DFT results

crystal & symmetry & case & method & result \\
\hline
LaZn2Ga4 & P-4m2 & - & DFT-PBEsol & volume 19.5 Å³ per atom \\
Ni4Pt5 & C2/m & (001) surface & DFT-r2SCAN & surface energy 2.13 J/m² \\
InAl3Sb3As & Pmc21 & interstitial H & r2SCAN, against HSE06's band edges & defect's donor level, below the conduction-band bottom 0.96 eV; defect's acceptor level, above the valence-band top 0.10 eV; defect's deepest level, from the nearer band edge 0.10 eV; formation energy of interstitial H⁺ at the valence-band top 1.63 eV \\
Li3Sb(OH)6Cl2 & R-3m & - & DFT-r2SCAN & volume 10.7 Å³ per atom \\